Calculated properties

1. a-SiC:H (42 at.% H, Si40C44H60), reaction Si-CH3 + H2O → Si-OH + CH4 of one molecule with one Si-CH3 bond, at one representative 1.88 Å Si–C bond, attacked Si coordinated by 1 H and 3 C, leaving C by 3 H and 1 Si at 109°, 111° and 115° to that bond: transition-state theory on r²SCAN+rVV10 (remark: not checked against measurements; the glass is a bond-switching model; no tunnelling or back reaction) log10 of the frequency factor in s⁻¹ at 25 °C, zero-point term included 14.0, intrinsic rate constant at 400 °C with the molecule in place at the bond (log10 of the value in s⁻¹) -4.2, log10 per-bond rate (s⁻¹, equilibrated with 1 bar of gas, 400 °C) -12.0, log10 of the frequency factor in s⁻¹ at 400 °C, zero-point term included 13.0, intrinsic rate constant at 900 °C with the molecule in place at the bond (log10 of the value in s⁻¹) 2.8, log10 per-bond rate (s⁻¹, equilibrated with 1 bar of gas, 900 °C) -4.5
2. porous carbon-doped oxide (SiCOH) with a methyl-to-silicon ratio of 2:3 (Si27C18O45H54 supercell), reaction Si-O + HCl → Si-Cl + H-O of one molecule with one Si-O bond, one bond chosen for a low TS, 1.64 Å long, coordination 3 O + 1 C at the attacked Si and 2 Si at the leaving O, angle at that O 133°: transition-state theory on r²SCAN+rVV10 (remark: not checked against measurements; the glass is a bond-switching model; rough, as the saddle's unstable mode wasn't resolved; a higher saddle may lie on the way; no tunnelling or back reaction) log10 of the frequency factor in s⁻¹ at 25 °C, zero-point term included 10.6, intrinsic rate constant at 400 °C with the molecule in place at the bond (log10 of the value in s⁻¹) 1.5, log10 per-bond rate (s⁻¹, equilibrated with 1 bar of gas, 400 °C) -2.2, log10 of the frequency factor in s⁻¹ at 400 °C, zero-point term included 11.0, intrinsic rate constant at 900 °C with the molecule in place at the bond (log10 of the value in s⁻¹) 5.7, log10 per-bond rate (s⁻¹, equilibrated with 1 bar of gas, 900 °C) 0.9
3. hydrogenated amorphous silicon carbonitride (SiCN:H) with 39% H (modelled as Si36N22C28H54), reaction Si-C + HCl → Si-Cl + H-C of one molecule with one Si-C bond, at one 1.87 Å bond picked as typical, with the attacked Si bonded to 1 N and 3 C, and the leaving C to 2 H and 2 Si at angles of 105°, 113° and 117° to the bond: transition-state theory on r²SCAN+rVV10 (remark: not checked against measurements; the glass is a bond-switching model; the highest of 2 saddles; no tunnelling or back reaction) log10 of the frequency factor in s⁻¹ at 25 °C, zero-point term included 10.2, intrinsic rate constant at 400 °C with the molecule in place at the bond (log10 of the value in s⁻¹) -5.6, log10 per-bond rate (s⁻¹, equilibrated with 1 bar of gas, 400 °C) -9.0, log10 of the frequency factor in s⁻¹ at 400 °C, zero-point term included 10.6, intrinsic rate constant at 900 °C with the molecule in place at the bond (log10 of the value in s⁻¹) 1.4, log10 per-bond rate (s⁻¹, equilibrated with 1 bar of gas, 900 °C) -2.8